Simulation summary

| Crystal | Space group | System | Method | Result |
|---|---|---|---|---|
| Al₅Sb₃Te₃ | Cm | - | HSE06 hybrid DFT | computed minimum direct band gap 1.79 eV |
| Zr₃SiO₈ | P-43m | - | r2SCAN meta-GGA | net magnetization 0.00 μB/atom |
| CdAlSbTe | R3m | temperature: 300 | Boltzmann equation in PET-MAD, on a structure that the potential relaxed and DFT didn't | average lattice thermal conductivity at room temperature from the Boltzmann transport equation with a machine-learned potential 8.39 W/mK; lattice thermal conductivity along the most conductive direction at room temperature from the Boltzmann transport equation with a machine-learned potential 9.23 W/mK; Boltzmann-transport lattice thermal conductivity κl along the poorest-conducting direction at room temperature from a machine-learned force field 6.72 W/mK; max/min LTC anisotropy at room temperature (MLIP-BTE) 1.37; direction-averaged LTC in the isotopically pure limit at room temperature (MLP-based phonon BTE) 8.56 W/mK; mean relative phonon linewidth at room temperature (BTE, machine-learning potential) 0.89 % |
| lead zirconium oxide PbZrO₄ | P2₁2₁2 | - | r2SCAN meta-GGA | atomic volume 12.8 A^3/atom |